- As2Se3 (space group P-3m1): r²SCAN+rVV10 percent a-axis strain at 1% volumetric strain 0.18, relative change in cell parameter c (%) for a relative volume change of 1% 0.65
- Sr2GaNbO6 (space group I4/m): r2SCAN percent a-axis strain at 1% volumetric strain 0.35, relative change in cell parameter c (%) for a relative volume change of 1% 0.29
- 4H-SnSe2 (space group P63mc): r²SCAN+rVV10 percent a-axis strain at 1% volumetric strain 0.10, relative change in cell parameter c (%) for a relative volume change of 1% 0.79
- ThCu2 (space group P6/mmm): r2SCAN percent a-axis strain at 1% volumetric strain 0.20, relative change in cell parameter c (%) for a relative volume change of 1% 0.59
- Ti2ON (space group P4/mmm): r2SCAN percent a-axis strain at 1% volumetric strain 0.33, relative change in cell parameter c (%) for a relative volume change of 1% 0.35
- NiSnO3 (space group R3c): r²SCAN+U percent a-axis strain at 1% volumetric strain 0.30, relative change in cell parameter c (%) for a relative volume change of 1% 0.41
- Sr2Cu2ZnO2S2 (space group I4/mmm): r2SCAN percent a-axis strain at 1% volumetric strain 0.22, relative change in cell parameter c (%) for a relative volume change of 1% 0.57
- wurtzite-stannite Cu2CdGeS4 (space group Pmn2_1): r2SCAN percent a-axis strain at 1% volumetric strain 0.32, percent change in lattice parameter b per 1% change in volume 0.39, relative change in cell parameter c (%) for a relative volume change of 1% 0.29